First-principles data

ωB97X-D3(BJ) run on gaseous MnCp(CO)(PH3)⁺, sextet, cation of: carbonyl(cyclopentadienyl)(phosphine)manganese (remark: a ground state's spin is unsure) finished: net atomic charge of manganese in the Hirshfeld scheme = 0.37 e, Hirshfeld (stockholder) charge of coordinated cyclopentadienyl = 0.04 e, q_Hirshfeld(CO) = 0.21 e, net Hirshfeld charge of the phosphine fragment = 0.37 e, Hirshfeld ρ_s(Mn) = 4.52, integrated spin density on the cyclopentadienyl moiety (Hirshfeld partitioning) = 0.31